Calculated properties

Q: What does DFT (r2SCAN) give for LaYGa$_6$ (P4/mmm, No. 123)?
A: The CIELAB lightness is 89, the CIELAB red-green coordinate a* is 0.00, the b* value is 0.00 and the CIELAB chroma C* is 0.00.

Task: estimate the r2SCAN+rVV10 result for C4H2CuN2O2 (C2/c).
Answer: hull distance 251 meV/atom, cohesion energy 5.26 eV per atom and volumetric mass density 2.50 g/cm^3

Q: What does DFT (r2SCAN) give for K3Zn2Cl2F5 (I4/mmm)?
A: The number of electrons in occupied 2p states per F atom is 5.8 and the occupied F 2p band center relative to the valence band maximum is -2.47 eV.

Task: estimate the DFT (r2SCAN) result for Ti$_4$Rh$_3$Cu$_4$ (Immm, No. 71).
Answer: Bader volume averaged over Ti sites 9.7 Å^3, Bader volume averaged over Rh sites 19.0 Å^3 and Bader volume averaged over Cu sites 13.9 Å^3

Task: estimate the r2SCAN shifted to the HSE06 gap result for AgIrS$_2$ (P2$_1$/m, No. 11).
Answer: RI at 589 nm (along b) 3.66, RI at 589 nm (along a) 3.71 and refractive index along c* at a wavelength of 589 nm 4.23

Task: estimate the r2SCAN+rVV10 result for Ra$_2$HgO$_2$Br$_2$ (C2/m, No. 12).
Answer: cell volume per atom 27.7 Å³/atom

Task: estimate the DFT (r2SCAN) result for BaPt$_2$Sb$_2$ (C2/m, No. 12).
Answer: CIELAB lightness 72, CIELAB red-green coordinate a* 3, b* value 8 and CIELAB chroma C* 8

Task: estimate the r2SCAN+rVV10 result for K$_6$ZnP$_5$ (Pmmn, No. 59).
Answer: average Bader charge of K 0.75 e, average Bader charge of Zn 0.31 e and average Bader charge of P -0.96 e

Task: estimate the r2SCAN+rVV10 result for Ba3Ge4P6 (P21/m).
Answer: single-crystal elastic constant C11 116 GPa, single-crystal elastic constant C12 19.3 GPa, single-crystal elastic constant C13 42.8 GPa, single-crystal elastic constant C22 77.6 GPa, single-crystal elastic constant C23 29.2 GPa and single-crystal elastic constant C33 107 GPa

Task: estimate the DFT (r2SCAN) result for NaPr(SeO4)2 (P-1) (remark: 4f levels left out).
Answer: dE_g/dP 15.8 meV/GPa, computed band-gap deformation potential dE_g/d ln V -0.85 eV, computed derivative of the smallest direct gap with respect to ln V -2.27 eV and K 53.9 GPa

Task: estimate the DFT (r2SCAN) result for BaIrSn (C2/m, No. 12).
Answer: Im ε$_{inter}$ at ħω = 0.5 eV 34, Im ε$_{inter}$ at ħω = 0.75 eV 26, Im ε$_{inter}$ at ħω = 1 eV 22, Im ε$_{inter}$ at ħω = 1.25 eV 17, Im ε$_{inter}$ at ħω = 1.5 eV 17 and Im ε$_{inter}$ at ħω = 2 eV 13

Q: What does r2SCAN+rVV10 give for CaTi$_8$S$_{16}$ (P$\bar{3}$m1, No. 164)?
A: The real relative permittivity (n² − k²) at 633 nm is 7.5 and the imaginary relative permittivity (2nk) at 633 nm is 11.

When EuF2 (Fm-3m) is measured, the bulk modulus is 64.4 GPa (fluorite, single crystal, 300 K, adiabatic, from single-crystal constants, ultrasonic pulse).
Task: estimate the DFT (r2SCAN) result for cubic europous fluoride.
Answer: dE_g/dP 4.7 meV/GPa, computed band-gap deformation potential dE_g/d ln V -0.36 eV, computed derivative of the smallest direct gap with respect to ln V -0.51 eV, logarithmic volume derivative of the magnetic moment 0.01 and K 76.8 GPa

Task: estimate the DFT (r2SCAN) result for Cr4Mn (I4/m).
Answer: logarithmic volume derivative of the magnetic moment 1.46 and K 76.6 GPa

Task: estimate the DFT (r2SCAN) result for Ti$_2$VGe$_6$ (C222, No. 21).
Answer: modulus of rigidity 106 GPa, Young's modulus E 250 GPa, ν 0.18, volumetric mass density 7.02 g/cm^3, K 131 GPa and universal anisotropy 0.11

Task: estimate the r2SCAN+rVV10 result for wurtzite copper monoiodide (P6$_3$mc, No. 186).
Answer: V$_{zz}$ at the Cu nucleus -0.146 ×10²¹ V/m², (V$_{xx}$ − V$_{yy}$)/V$_{zz}$ at the Cu site 0.00, Cu quadrupolar coupling constant C$_Q$ (absolute value) 0.777 MHz, maximum copper nuclear quadrupole resonance (NQR) frequency 0.388 MHz, V$_{zz}$ at the I nucleus 1.87 ×10²¹ V/m² and (V$_{xx}$ − V$_{yy}$)/V$_{zz}$ at the I site 0.00

Task: estimate the DFT (r2SCAN) result for KPdSn (C2/m, No. 12).
Answer: Im ε$_{inter}$ at ħω = 3 eV 5.9 and Im ε$_{inter}$ at ħω = 5 eV 4.1

Q: What does DFT (r2SCAN) give for YPd$_6$Si$_4$ (P$\bar{6}$m2, No. 187)?
A: The N(E$_F$) is 0.37 per eV per atom.

Q: What does DFT (r2SCAN) give for Pt4Cu3 (R3)?
A: The real relative permittivity (n² − k²) at 633 nm is -16 and the imaginary relative permittivity (2nk) at 633 nm is 24.

Q: What does DFT (r2SCAN) give for V$_2$RhPd (P4/mmm, No. 123)?
A: The nearest-neighbour V–Pd distance is 2.68 Å and the nearest-neighbour V–Rh distance is 2.68 Å.

Q: What does DFT (r2SCAN) give for MnNiSb$_2$ (P$\bar{3}$m1, No. 164)?
A: The single-crystal elastic constant C11 is 122 GPa, the single-crystal elastic constant C12 is 48.0 GPa, the single-crystal elastic constant C13 is 59.0 GPa, the single-crystal elastic constant C33 is 130 GPa, the single-crystal elastic constant C44 is 52.0 GPa and the single-crystal elastic constant C14 is -7.0 GPa.

Q: What does DFT (r2SCAN) give for rock-salt scandium monosulphide?
A: The mean imaginary part of the interband dielectric function from 800 to 2500 nm is 1.6.

Task: estimate the hybrid DFT (HSE06) result for SrMgBe$_2$F$_8$ (C2/m, No. 12).
Answer: computed smallest valence-to-conduction band separation at the same k-point 9.20 eV and computed E$_g$ (with SOC) 9.20 eV

Task: estimate the DFT (r2SCAN) result for LiCd$_2$(SeO$_3$)$_2$(OH) (P2$_1$/c, No. 14).
Answer: computed E$_g$ 4.14 eV